[optB88-vdW//rev-vdW-DF2] TiI4 adsorbed on Si-terminated C54-TiSi2(111) precovered with 17.6 H per nm², 1.36 nm² cell (remark: the same calculation in rev-vdW-DF2 missed its lab check on clean surfaces; the surface itself rearranges; it may split as it lands; the layer has a lower arrangement that the search missed; the search may have missed a lower arrangement of the layer; may include a further rebuilding of the surface): E_ads (negative if bound) = -0.76 eV
[r²SCAN+rVV10] iPrOH adsorbed on hydroxylated β-Ga2O3(010), with 5.8 terminal OH and 5.8 bridging OH per nm², coverage 0.73 per nm², intact (remark: not checked against measurements): adsorption energy E_ads (negative = exothermic) = -1.19 eV
[r²SCAN+rVV10] GeH4 adsorbed on bare GaAs(110), coverage 0.74 per nm², intact (remark: this method missed its lab check): adsorption energy E_ads (negative = exothermic) = -0.37 eV
[r²SCAN+rVV10//rev-vdW-DF2] Cl(ads) on Rh(211) predosed with Cl to 5.6 atoms per nm², 1.07 nm² cell (remark: the same calculation in rev-vdW-DF2 missed its lab check on clean surfaces; the slab's lower magnetic state isn't used): E_ads (negative if bound) = -3.12 eV, ΔE_ads relative to the clean surface (positive = weaker adsorption) = 0.93 eV